Calculated properties

Within r²SCAN, the niobium molybdenum oxide Nb2MoO6 (space group P21/c) is found to have a computed least direct gap of 0.66 eV.
Within HSE, Mn2PN3 (space group Cmc21) is found to have a computed least direct gap of 3.85 eV.
Within HSE, BeB2CN4 (space group I-42m) is found to have a computed least direct gap of 5.58 eV.
Li3LaAs2 (space group P-3m1) was studied in HSE, where its computed least direct gap equals 1.38 eV and its computed band gap with spin-orbit coupling equals 0.79 eV.
HoCCl6 (space group P-1) was studied in r²SCAN+rVV10 (remark: 4f levels left out), where its computed least direct gap equals 4.16 eV.
the barium yttrium gold selenide BaYAuSe3 (space group P21/m) was studied in HSE, where its computed least direct gap equals 1.26 eV and its computed band gap with spin-orbit coupling equals 1.17 eV.
Within r²SCAN+rVV10, B2TeS2 (space group P1) is found to have a computed least direct gap of 0.84 eV.
Within HSE, Cs3Cd2VSe6 (space group C2/c) is found to have a computed least direct gap of 1.73 eV.
Within r²SCAN+rVV10, PdGa2Se4 (space group C2/m) is found to have a computed least direct gap of 0.69 eV.
Within r²SCAN+rVV10, TiRuTeO7 (space group P21) is found to have a computed least direct gap of 0.48 eV.
Within r²SCAN+rVV10, Sn2PO4Cl (space group Cmcm) is found to have a computed least direct gap of 2.89 eV.
Sr3B2O6 (space group R-3c) was studied in HSE, where its computed least direct gap equals 6.45 eV.
InAl3N4 (space group Pmn21) was studied in r²SCAN, where its computed least direct gap equals 3.16 eV.
Within B3LYP, the magnesium tantalum nitride Mg2TaN3 (space group Immm) is found to have a computed least direct gap of 2.35 eV and a density of 7.19 g/cm³.
Ca4As6O19 (space group I23) was studied in r²SCAN, where its computed least direct gap equals 3.07 eV.
Ba4SiP4 (space group P42/nmc) was studied in LAK, where its computed least direct gap equals 0.94 eV and its computed band gap with spin-orbit coupling equals 0.79 eV.
Within r²SCAN, the calcium lanthanum nitride Ca3La2N4 (space group Cmc21) is found to have a computed least direct gap of 1.46 eV.
the barium cobalt indium oxide BaCoInO4 (space group Pc) was studied in r²SCAN+U, where its computed least direct gap equals 0.92 eV.
LaCeAl2O6 (space group I-42m) was studied in r²SCAN, where its computed least direct gap equals 0.94 eV.
Within HSE, Al3BC3 (space group P63/mmc) is found to have a computed least direct gap of 3.23 eV.
the magnesium rhenium nitride MgReN3 (space group Aem2) was studied in r²SCAN, where its computed least direct gap equals 1.30 eV.
GdRuO4 (space group P-1) was studied in HSE, where its computed least direct gap equals 1.90 eV and its computed band gap with spin-orbit coupling equals 1.85 eV.
cubic CoLaO3 was studied in r²SCAN, where its computed least direct gap equals 0.49 eV. Experiment gives CoLaO3 (perovskite, R-3c) a band gap of 0.5 eV (low-spin state, t2g to eg gap).
Ba2Sr4V3W3O18 (space group R-3) was studied in r²SCANh, where its computed least direct gap equals 1.27 eV, its density equals 6.94 g/cm³ and its energy above competing phases equals 52 meV/atom.